Calculated properties

NbPt4Se8Te2 (P3m1) | rMS-RPBEl | electronic DOS in a window of about ±0.4 eV centered on the Fermi energy 0.312 states/eV per atom
NbSnTeS2Se (No. 8) | HSE06 | electronic DOS in a window of about ±0.4 eV centered on the Fermi energy 0.302 states/eV per atom
Sc6NiZn5 (No. 71) | PBEsol | electronic DOS in a window of about ±0.4 eV centered on the Fermi energy 0.803 states/eV per atom
ordered PbGe0.25Si1.75 (No. 156), at 4 GPa | WC (remark: doubtful: the cell's symmetry or starting geometry may have kept it from a lower structure) | electronic DOS in a window of about ±0.4 eV centered on the Fermi energy 0.416 states/eV per atom